| Crystal | Symmetry | Functional | Result |
|---|---|---|---|
| rhombohedral InNbO<sub>3</sub> | R-3 | DFT (r2SCAN) | cell volume per atom 17.7 Å³ per atom |
| A-site-ordered perovskite LaMn<sub>3</sub>Cr<sub>4</sub>O<sub>12</sub> | - | DFT (r2SCAN) | modulus of rigidity 113 GPa; elastic modulus 289 GPa |